Computed values

Q: What does PBEsol give for TaAlCo$_4$ (#216) (constrained to the TaNiCo$_4$ lattice)?
A: The frequency of the lowest Γ-point optical mode (negative values denote imaginary frequencies) is 27.91 1/cm.

Q: What does PBEsol give for Rh$_4$CuAl$_5$ (#187)?
A: The frequency of the lowest Γ-point optical mode (negative values denote imaginary frequencies) is 53.91 1/cm, the phonon-induced electrical resistivity parallel to the basal plane at room temperature is 15.17 μΩ·cm, the phonon-limited electrical resistivity ρ$_c$ at room temperature is 10.08 μΩ·cm, the electron-phonon coupling strength λ is 0.337 and the mean free path l$_e$ of conduction electrons at room temperature is 9.561 nm.

Task: estimate the PET-OMat-S (machine-learned potential) result for Sr$_2$Ag (#58).
Answer: frequency of the lowest Γ-point optical mode (negative values denote imaginary frequencies) 42.30 1/cm

Task: estimate the PBEsol result for corundum-type In2O3 (R-3c) (-1.5% biaxial strain in the (11-20) plane).
Answer: frequency of the lowest Γ-point optical mode (negative values denote imaginary frequencies) 123.7 1/cm

Task: estimate the PET-OMat-S (machine-learned potential) result for TaNi$_6$Ga (#187).
Answer: frequency of the lowest Γ-point optical mode (negative values denote imaginary frequencies) 101.6 1/cm

Q: What does r2SCAN give for Sn$_3$N$_4$ (#166)?
A: The frequency of the lowest Γ-point optical mode (negative values denote imaginary frequencies) is -81.22 1/cm.

Q: What does MACE-MPA-0 (machine-learned potential) give for CsBiS$_2$ (#160)?
A: The frequency of the lowest Γ-point optical mode (negative values denote imaginary frequencies) is 37.84 1/cm.

Q: What does SevenNet-0 (machine-learned potential) give for WNi3In2 (P4/mmm) (on the lattice of WNi3Mg2) (remark: doubtful: it relaxed to a cell whose proportions differ from the given one's by over 8%)?
A: The frequency of the lowest Γ-point optical mode (negative values denote imaginary frequencies) is 62.18 1/cm.

Task: estimate the HSE06 result for Ni3Ga2Zn (P-3m1).
Answer: frequency of the lowest Γ-point optical mode (negative values denote imaginary frequencies) 107.6 1/cm

Q: What does PBEsol give for MgCdSTe (#156) (+1% axial strain in the [0001] direction)?
A: The frequency of the lowest Γ-point optical mode (negative values denote imaginary frequencies) is 38.40 1/cm.

Q: What does PBEsol+U give for LaLuCu$_2$O$_2$Te$_2$ (#99) (constrained to the LaLuCu$_2$O$_2$Se$_2$ lattice)?
A: The frequency of the lowest Γ-point optical mode (negative values denote imaginary frequencies) is 68.20 1/cm.

Task: estimate the r2SCAN result for rutile RuO$_2$.
Answer: frequency of the lowest Γ-point optical mode (negative values denote imaginary frequencies) 182.0 1/cm

Q: What does PBEsol give for SrMgS$_2$O$_8$ (#148) (-1.5% equibiaxial strain in (0001))?
A: The frequency of the lowest Γ-point optical mode (negative values denote imaginary frequencies) is 93.02 1/cm.

Q: What does MACE-MPA-0 (machine-learned potential) give for Mn$_2$OsSi (#47) (-1.2% equibiaxial strain in (100))?
A: The frequency of the lowest Γ-point optical mode (negative values denote imaginary frequencies) is 50.70 1/cm.

Task: estimate the PET-OMAD-S (machine-learned potential) result for Be$_2$Si$_2$Bi$_3$Sb (#5).
Answer: frequency of the lowest Γ-point optical mode (negative values denote imaginary frequencies) 57.46 1/cm

Task: estimate the r2SCAN result for ZnHfSb (P4/nmm).
Answer: frequency of the lowest Γ-point optical mode (negative values denote imaginary frequencies) 84.96 1/cm